First-principles data

initially bare anatase TiO2(001), after replacing 7.0 O per nm² by 2 Br each, 1.28 nm² cell | HSE06//r2SCAN+rVV10 (remark: a rebuilt layer, which a real surface needn't reach; the starting surface has a lower form) | E_VBM − E_vac for the upper half of the slab -7.30 eV | LUMO level of the upper half of the slab relative to vacuum -5.03 eV
initially clean rutile SnO2(110) with 2.3 adsorbed HBr molecules per nm², simulation cell with a 1.29 nm² cross-section parallel to the surface | HSE06//r2SCAN+rVV10 (remark: sensitive to the slab's thickness) | E_VBM − E_vac for the upper half of the slab -8.39 eV | LUMO level of the upper half of the slab relative to vacuum -5.39 eV
initially bare GaAs(110), after adsorbing 17.7 Br per nm², 1.35 nm² cell | HSE06//r2SCAN+rVV10 (remark: a lower structure may exist; a rebuilt layer, which a real surface needn't reach; r2SCAN+rVV10 missed its lab check on level shifts) | E_VBM − E_vac for the upper half of the slab -6.40 eV | LUMO level of the upper half of the slab relative to vacuum -4.72 eV
GaN(0001) after 3.8 HCl per nm² adsorb on a surface having three Ga–NH2 and one Ga–NH3 per four top-layer Ga atoms, simulation cell with a 1.05 nm² cross-section parallel to the surface | r2SCAN+rVV10 (remark: a rebuilt layer, which a real surface needn't reach; the polar slab has an unscreened field) | E_VBM − E_vac for the upper half of the slab -6.34 eV | LUMO level of the upper half of the slab relative to vacuum -3.05 eV
4H-SiC(0001) surface with every top-layer Si capped by one H, after 1.0 H per nm² are exchanged for Cl, simulation cell with a 0.98 nm² cross-section parallel to the surface | r2SCAN+rVV10 (remark: on the hexagonally stacked one of this polytype's two terraces; this method missed its lab check on level shifts) | E_VBM − E_vac for the upper half of the slab -6.54 eV | LUMO level of the upper half of the slab relative to vacuum -3.46 eV
restructured, hydroxylated tetragonal-phase SrTiO3(001) slab, SrO-terminated, with OH bridging pairs of Sr and lattice OH, 1.7 OH per square nanometre swapped for F, simulation cell with a 1.21 nm² cross-section parallel to the surface | HSE06//r2SCAN+rVV10 | E_VBM − E_vac for the upper half of the slab -6.22 eV | LUMO level of the upper half of the slab relative to vacuum -2.53 eV
NH2-functionalized reconstructed α-cristobalite SiO2(101) after adsorbing 1.2 HCl per square nanometre, simulation cell with a 1.63 nm² cross-section parallel to the surface | r2SCAN+rVV10 (remark: the surface is metastable, as it has a lower form) | E_VBM − E_vac for the upper half of the slab -5.89 eV | LUMO level of the upper half of the slab relative to vacuum -1.23 eV
AlN(0001) after 8.0 HF per nm² adsorb on a surface having three Al–OH and one Al–H2O per four top-layer Al atoms, simulation cell with a 1.00 nm² cross-section parallel to the surface | r2SCAN+rVV10 (remark: a rebuilt layer, which a real surface needn't reach; the polar slab has an unscreened field; the starting surface has a lower form) | E_VBM − E_vac for the upper half of the slab -7.26 eV | LUMO level of the upper half of the slab relative to vacuum -1.79 eV
initially clean rutile GeO2(110) with 1.9 adsorbed HCl molecules per nm², simulation cell with a 1.07 nm² cross-section parallel to the surface | r2SCAN+rVV10 (remark: sensitive to the slab's thickness) | E_VBM − E_vac for the upper half of the slab -8.16 eV | LUMO level of the upper half of the slab relative to vacuum -5.14 eV
H-passivated Ge(100)-(2×1), one H per dimer atom, with 12.5 O per nm² adsorbed, simulation cell with a 1.28 nm² cross-section parallel to the surface | r2SCAN+rVV10 (remark: a rebuilt layer, which a real surface needn't reach; this method missed its lab check on level shifts) | E_VBM − E_vac for the upper half of the slab -6.59 eV | LUMO level of the upper half of the slab relative to vacuum -5.30 eV
amorphous Si2N2O (1.7 NH2, 3.4 OH, 3.4 NH per nm²) with 6.8 HCl per nm² adsorbed, simulation cell with a 1.18 nm² cross-section parallel to the surface | r2SCAN+rVV10 (remark: a rebuilt layer, which a real surface needn't reach; one patch of a glass that a learned potential made; the starting surface has a lower form) | E_VBM − E_vac for the upper half of the slab -6.76 eV | LUMO level of the upper half of the slab relative to vacuum -2.06 eV